Calculated properties

Formula & Method & Remark & Result \\
\hline
CH3CH2CH3* → CH3CHCH3* + H* on Co/Si-terminated CoSi(100) & harmonic transition-state theory on RPBE//rev-vdW-DF2 & the reactant is unbound in this method, so this means little & lg(k_fwd/s⁻¹) at 200 °C 3.0; lg(k_fwd/s⁻¹) at 300 °C 4.5; lg(k_fwd/s⁻¹) at 400 °C 5.6 \\
Al(C2H5)3Br adsorbed on Al-terminated γ-TiAl(110) & rev-vdW-DF2 & this method missed its lab check & formation energy w.r.t. Al(s) + HBr(g) + CH4(g) + H2(g) 1.93 eV \\